Computed values

According to DFT-r2SCAN, gamma-cadmium hydroxide (remark: signs depend on the cell's orientation) has a piezoelectric charge coefficient d31 of 15.1 pC/N, a piezoelectric charge coefficient d32 of -4.1 pC/N, a piezoelectric charge coefficient d33 of -15.1 pC/N and a piezoelectric charge coefficient d35 of -19.8 pC/N.

At the DFT-r2SCAN level, ZnGaAsS (R3m) (remark: signs depend on the cell's orientation) shows a piezoelectric charge coefficient d15 of -1.4 pC/N, a piezoelectric charge coefficient d22 of -0.8 pC/N, a piezoelectric charge coefficient d31 of -0.7 pC/N and a piezoelectric charge coefficient d33 of 0.6 pC/N.

According to DFT-r2SCAN, KMgP3O9 (P-6c2) (remark: signs depend on the cell's orientation) has a piezoelectric charge coefficient d22 of 0.6 pC/N.

According to DFT-r2SCAN, AsP2O7 (P1) (remark: signs depend on the cell's orientation) has a piezoelectric charge coefficient d31 of 0.9 pC/N, a piezoelectric charge coefficient d32 of 1.7 pC/N, a piezoelectric charge coefficient d33 of 4.3 pC/N, a piezoelectric charge coefficient d34 of 5.1 pC/N, a piezoelectric charge coefficient d35 of 5.5 pC/N and a piezoelectric charge coefficient d36 of -2.6 pC/N.